When AgCrF7 in Pnma is calculated with r²SCAN, the density is 3.71 g/cm³.